| crystal | symmetry | system | method | remark | result |
|---|---|---|---|---|---|
| Ca2Al2O5 | Ima2 | Sb substituting for Ca, 1 in 8 | DFT-HSE06 | - | a-axis lattice constant 14.26 Å; cell length b 5.458 Å; length of lattice vector c 5.312 Å; average bond length at the dopant site (7 nearest neighbors) 2.560 Å; relative change in mean atomic volume 1.812 % |
| AgRh2Zn3 | P4/mmm | neutral Ag on the Rh site (Ag_Rh), 24-atom host supercell | r2SCAN+SOC | - | electronic density of states near the Fermi level (within about 0.4 eV) 0.267 states/eV per atom |
| BaAg2AlSe4 | I222 | - | DFT-HSE06 | - | calculated Eg 0.00 eV |
| Al9TaTi2 | C2/m | - | optB88-vdW | - | calculated Eg 0.00 eV |
| Hf2Nb2SSe3Te4 | P1 | - | MACE-MPA-0 (machine-learned potential) | doubtful: it includes the strain energy of another functional's geometry | mixing energy relative to HfNbSe2Te2 and HfNbS2Te2 in the Cm structure 1.541 meV per atom |
| BeGeN2 | - | (110) film, about 7 Å thick (on the ordered crystal's own axes), with Ca for the outermost Be | HISS+SOC | - | calculated Eg 2.53 eV |
| CdCs2GeO2S2 | C2 | - | DFT-HSE06 | doubtful: the cell and its end members may not have kept one structure | mixing energy relative to Cs2CdGeO4 and Cs2CdGeS4 in the I-4 structure 43.91 meV per atom |
| P2Se | P21/m | Sb incorporated on the Se sublattice (Sb_Se), 1-in-8 replacement | r2SCAN+D3(BJ) | - | a-axis lattice constant 5.230 Å; cell length b 3.408 Å; length of lattice vector c 7.492 Å; average bond length at the dopant site (2 nearest neighbors) 2.555 Å; relative change in mean atomic volume 0.567 % |
| Cd2Zn4S5Se | Cm | neutral Cd vacancy (next to 2 S and 2 Se), 36-atom cell, from the pure elements | DFT-r2SCAN | - | formation enthalpy 3.26 eV |
| CdCl2-type NiO2 | - | nanosheet, 2L | PBEsol+DMFT | - | calculated Eg 1.31 eV |
| N5ScZr4 | I4/m | - | DFT-r2SCAN | - | electronic density of states near the Fermi level (within about 0.2 eV) 0.273 states/eV per atom |
| CrGeTa | - | (10-10)-oriented slab, ~12 Å thick, indexed on the ordered crystal's axes, outermost Ta replaced by Nb | DFT-PBEsol | - | ⟨dNN⟩ 2.490 Å; distance between the outermost atomic planes 10.19 Å; substituent–host NN distance in the slab 2.579 Å |
| La3Au2 | Fmmm | - | BEEF-vdW | - | calculated Eg 0.00 eV |
| NSc2 (11-20) | P63mc | 6.4 Å slab | DFT-r2SCAN | - | workfunction 3.09 eV |
| SrHOBr | P63mc | Cl substituting for O, 1 in 8 | DFT-PBEsol | doubtful: differences from other cells or methods may come from unequal k-meshes, smearings or other settings | largest atomic spin magnetic moment 0.650 Bohr magnetons |
| PtCu3Zn | C2/m | (001) surface, 16.5 Å film | vdW-DF-C09 | - | workfunction 3.98 eV |
| ordered In0.25Ga0.75Se | - | nanosheet | DFT-HSE06 | - | calculated widest DOS gap near the Fermi level EF 2.556 eV; calculated ε(lowest unoccupied) − ε(highest occupied) 2.556 eV |
| V2W5 | C2/m | (001) surface, 6.9 Å film | HISS | doubtful: it includes the strain energy of another functional's geometry | surface energy σ 4.40 J/m2 |
| Mo2Ta3W (110) | P4/mmm | 6.8 Å slab | PET-MAD-S 1.6 (machine-learned potential) | - | surface energy σ 2.98 J/m2 |
| Ca3Pt4Zn7 | P-1 | Mg incorporated on the Zn sublattice (Mg_Zn) (next to 3 Pt and 5 Zn), 1-in-14 replacement | HISS | - | electronic density of states near the Fermi level (within about 0.4 eV) 0.310 states/eV per atom |
| CuHO5STl | P21/m | neutral vacancy on the O sublattice (V_O) (site 1 of 4), 36-atom host supercell | AM05 | - | total spin moment per cell 2 Bohr magnetons; largest atomic spin magnetic moment 0.582 Bohr magnetons |
| AlAsIn4P4 | I-4m2 | - | DFT-r2SCAN | - | mh* (harmonic average over directions) 0.199 m₀; arithmetic mean of the Voigt and Reuss shear moduli 35.72 GPa; isotropic Young's modulus in the Voigt–Reuss–Hill (VRH) scheme 91.60 GPa; elastic stiffness c11 126.3 GPa; elastic stiffness c12 30.59 GPa |
| IrO4Ti (100) | Pmn21 | 9.2 Å slab | DFT-r2SCAN | - | ⟨dNN⟩ 1.859 Å; vertical distance between the film's topmost and bottommost nuclei 7.830 Å; shortest interatomic distance d_min 1.795 Å |
| AgNbO7Se2 | Cmcm | Te incorporated on the Se sublattice (Te_Se), 1-in-8 replacement | r2SCAN+rVV10 | doubtful: it includes the strain energy of another functional's geometry | substitution energy E_sub -0.82 eV |